ZnInGaO4 [R3m], Ir_Zn defect, ordered structure, +3 charge state | DFT-r2SCAN | Ir displacement from the ideal lattice site 0.17 angstrom
wurtzite BeO [P63mc], F on O's site next to interstitial H, charge -2, Cs symmetry, local vibrational mode: the highest of 3 | RPBE at r²SCAN's lattice | harmonic vibrational frequency (104-site supercell, single k-point) 2040 cm^-1